PBEsol gives the (100) surface of TiNbGeSi3 (C2) (6.3 Å film) a surface formation energy of 2.09 J m-2.